Calculated properties

NiGaSi [F-43m], (111)-oriented surface by learned potential, on a structure that it relaxed and DFT didn't -> adsorption energy of H by a learned potential, on a structure that it relaxed and DFT didn't -0.31 eV, adsorption energy of CO by a learned potential, on a structure that it relaxed and DFT didn't -0.90 eV, adsorption energy of H less that of CO by a learned potential, on a structure that it relaxed and DFT didn't 0.59 eV
Ta3AuSnC2 [P2/m], (001)-oriented surface, slab: large by learned potential, on a structure that it relaxed and DFT didn't -> adsorption energy of H by a learned potential, on a structure that it relaxed and DFT didn't 0.41 eV